r2SCAN meta-GGA gives W at the Σ19 (331)[1-10] symmetric tilt grain boundary in fcc Cu (substituting for Cu 1.8 Å from the boundary plane, one solute atom per 1.11 nm²) (remark: this method missed its lab check) a segregation energy relative to a substitutional site in bulk Cu (negative = favorable segregation) of 0.02 eV.
r2SCAN meta-GGA predicts that sodium at the coincidence-lattice interface of copper (111) with the (0001) face of β-phase Si<sub>3</sub>N<sub>4</sub> (substituting for Cu 0.3 Å from the interface plane, one solute atom per 0.50 nm², matched at 9:1 surface cells, rotated by 0°, Si3N4 strained by -0.3% and -0.3%) (remark: not checked against measurements; an idealized interface, with no sites tried inside the Si3N4) has a segregation energy relative to a substitutional site in bulk Cu (negative = favorable segregation) of -1.37 eV.
RPBE gives Co at the coincidence interface of Cu(111) with O-terminated α-Al2O3(0001) (one solute atom per 0.72 nm², matched at 13:4 surface cells, rotated by 13.9°, Al2O3 strained by -4.2% and -4.2%) (remark: not checked against measurements; an idealized interface, with no sites tried inside the Al2O3; the host has moments that may be an artifact) an E<sub>seg</sub> at the most favorable segregation site, relative to a substitutional site in bulk Cu (negative if bound) of -1.20 eV.
r2SCAN meta-GGA predicts that Zr at the coincidence boundary between Cu (001) and TiN (001) (one solute atom per 0.83 nm², matched at 13:9 surface cells, rotated by 33.7°, TiN strained by 1.5% and 1.5%) (remark: not checked against measurements; an idealized interface, with no sites tried inside the TiN) has an E<sub>seg</sub> at the most favorable segregation site, relative to a substitutional site in bulk Cu (negative if bound) of -1.46 eV.
RPBE predicts that Hf segregant at the Ta-terminated Cu(111)/WC-type TaN(0001) coincidence interface (one solute atom per 0.66 nm², matched at 4:3 surface cells, rotated by 30°, TaN strained by -0.6% and -0.6%) (remark: not checked against measurements; an idealized interface, with no sites tried inside the TaN) has an E<sub>seg</sub> at the most favorable segregation site, relative to a substitutional site in bulk Cu (negative if bound) of -0.27 eV.
r2SCAN meta-GGA predicts that F at the Cu(111)/C-terminated 3C-SiC(-1-1-1) coincidence interface (substituting on the most open Cu site, one solute atom per 0.72 nm², matched at 13:9 surface cells, rotated by 13.9°, SiC strained by -1.4% and -1.4%) (remark: not checked against measurements; an idealized interface, with no sites tried inside the SiC) has a segregation energy relative to a substitutional site in bulk Cu (negative = favorable segregation) of 0.00 eV.
r2SCAN meta-GGA predicts that Re at the coincidence boundary between Cu (111) and Ru (0001) (one solute atom per 0.72 nm², matched at 13:12 surface cells, rotated by 16.1°, Ru strained by -2.7% and -2.7%) (remark: not checked against measurements; an idealized interface, with no sites tried inside the Ru) has an E<sub>seg</sub> at the most favorable segregation site, relative to a substitutional site in bulk Cu (negative if bound) of -1.12 eV.
r2SCAN+rVV10 gives Pt at the CSL interface of Cu(111) with two graphene layers (substituting on the most compressed Cu site, one solute atom per 0.66 nm², matched at 12:13 surface cells, rotated by 16.1°, graphene strained by -1.5% and -1.5%) (remark: not checked against measurements; an idealized interface, with no sites tried inside the graphene) a segregation energy relative to a substitutional site in bulk Cu (negative = favorable segregation) of 0.11 eV.
RPBE predicts that Ta at the coincidence interface of Cu(111) with O-terminated α-quartz SiO2(0001) (one solute atom per 0.66 nm², matched at 4:1 surface cells, rotated by 0°, SiO2 strained by 2.8% and 2.8%) (remark: not checked against measurements; an idealized interface, with no sites tried inside the SiO2; may depend strongly on the coverage) has an E<sub>seg</sub> at the most favorable segregation site, relative to a substitutional site in bulk Cu (negative if bound) of -2.68 eV.
RPBE predicts that Al at the coincidence boundary between Cu (111) and W (110) (one solute atom per 1.11 nm², matched at 10:8 surface cells, rotated by 5.3°, W strained by -0.3% and -2.3%) (remark: not checked against measurements; an idealized interface, with no sites tried inside the W) has an E<sub>seg</sub> at the most favorable segregation site, relative to a substitutional site in bulk Cu (negative if bound) of -0.23 eV.
r2SCAN meta-GGA gives Bi-segregated Cu(111)/wz-AlN(0001) coincidence interface, Al-terminated (substituting for Cu 3.2 Å from the interface plane, one solute atom per 0.72 nm², matched at 13:9 surface cells, rotated by 13.9°, AlN strained by -2.2% and -2.2%) (remark: not checked against measurements; an idealized interface, with no sites tried inside the AlN) a segregation energy relative to a substitutional site in bulk Cu (negative = favorable segregation) of -0.25 eV.